Task: estimate the PBEsol result for the (110) surface of FrAt (Pm-3m) (13.2 Å film).
Answer: electron affinity (EA) 2.31 eV